First-principles data

Compound & Symmetry & System & Functional & Result \\
\hline
C4H12Br6O4Ta2 & No. 2 & at a pressure of 1.5 GPa & HSE12+SOC & conduction-band effective mass 5.05 m0 \\
ordered Zr0.75Ti0.25O2 & No. 215 & at a pressure of 7.5 GPa & G0W0+BSE & binding energy of the lowest zero-momentum exciton 0.577 eV; lowest optically allowed excitonic transition energy 4.931 eV; real part of the complex refractive index at 589 nm with excitonic effects 2.331 \\